the K2CdSnS4(100) surface (No. 5) (10.6 Å film) was studied in mBEEF, where its calculated smallest direct gap equals 2.389 eV.
Within r²SCAN, Nb replacing W (Nb_W) in Pb2CoWO6 (No. 12) (1 in 4) (remark: not the ground state) is found to have a net spin moment of the cell of 13 μB and a largest spin moment on one atom of 2.780 μB.
Within MACE-MPA-0 (machine-learned potential), GdBiS3 (No. 8) is found to have an elastic Debye temperature of 155.5 K.
HfTiSnS6 (No. 8) was studied in HSE06+D3 (remark: doubtful: the k-points may have missed a band edge, or a crossing of bands), where its calculated band gap equals 1.53 eV.
Pt substituting for Ge in Hf4Co7Ge6 (Im-3m) (1 in 12) was studied in r²SCAN, where its substitution energy equals 0.61 eV.
Ba substituting for Cs in CsKPt2O4 (Pm) (1 in 4) was studied in r²SCAN, where its density of states within about 0.4 eV of the Fermi level equals 0.503 states/eV per atom.
Within OFR2, In4SbTe3 (No. 139) is found to have a density of states within about 0.4 eV of the Fermi level of 0.356 states/eV per atom.
Within PBEsol+DMFT, Sc3TiN4 (No. 65) is found to have a largest lasting moment of a d shell in the paramagnet of 0.074 μB and a largest instantaneous moment of a d shell of 1.349 μB.
Within r²SCAN, a neutral P-on-Al antisite (P_Al) (site 5 of 6) in GaAl6PAs6 (No. 160) (42-atom cell) is found to have a mean outward shift of the defect site's first shell of neighbours of 0.068 Å and a largest shift of a host atom of 0.105 Å.
Cu replacing Os (Cu_Os) in OsSi (No. 221) (1 in 16) was studied in GGA-PBEsol, where its density of states within about 0.4 eV of the Fermi level equals 0.220 states/eV per atom.
RuIr (No. 164) was studied in r2SCAN+rVV10 (remark: doubtful: it includes the strain energy of another functional's geometry), where its energy of formation equals -0.02 eV per atom.
Within HSE06, the CaNi2In2(100) surface (No. 139) (8.6 Å film) is found to have a calculated band gap of 0.00 eV.
Ni replacing Ag (Ni_Ag) in B11 TiAg (No. 129) (25% Ni) was studied in TASK, where its density of states within about 0.4 eV of the Fermi level equals 0.521 states/eV per atom.
Within HSE06, the (001) surface of LaAuZn2 (Cmcm) (10.1 Å film) is found to have a calculated band gap of 0.00 eV.
The (110) surface of Pd2NiTe4 (C2/m) (7.6 Å film) was studied in r²SCAN, where its density of states within about 0.2 eV of the Fermi level equals 0.452 states/eV per atom.
Within r²SCAN, the InGa4NAs4(010) surface (No. 8) (5.9 Å film) is found to have an electron affinity of 4.43 eV.